First-principles data

We ran DFT (PBE) on a niobium-on-tantalum substitution (Nb_Ta) in TaWS2Se2 (P-6m2) (1/4 substitution) (remark: doubtful) and found that its DOS within ~0.4 eV of E_F is 0.375 states/eV per atom.
We ran DFT (PBE) on a carbon-on-nitrogen substitution (C_N) (next to 6 Ta) in Ta2W3N5 (P-6m2) (with 6.67% carbon) and found that its DOS within ~0.4 eV of E_F is 0.373 states/eV per atom.
We ran revPBE on a ruthenium-on-cobalt substitution (Ru_Co) in cobalt triphosphide (Im-3) (1/8 substitution) (remark: doubtful) and found that its DOS within ~0.4 eV of E_F is 0.099 states/eV per atom.
We ran PW91 on a neutral titanium vacancy (V_Ti) in osbornite (titanium mononitride) (32-atom simulation cell) and found that its DOS within ~0.4 eV of E_F is 0.413 states/eV per atom.
When the neutral hydrogen interstitial (H_i) in GeSi3C3Sn (R3m) (32-atom simulation cell) is calculated with DFT (PBE), the DOS within ~0.4 eV of E_F is 0.112 states/eV per atom.
When ordered Sn0.5Si0.5 (P1) is calculated with DFT-LDA, the DOS within ~0.4 eV of E_F is 0.151 states/eV per atom.
We ran optB88-vdW on Ge substituting for Ga in In2GaTe2Se (P3m1) (1 in 4) and found that its DOS within ~0.4 eV of E_F is 0.429 states/eV per atom.
When an aluminum-on-rhodium substitution (Al_Rh) (site 1 of 2) in Rh3IrO8 (C2/m) (1/6 substitution) is calculated with r2SCAN meta-GGA, the DOS within ~0.4 eV of E_F is 0.505 states/eV per atom.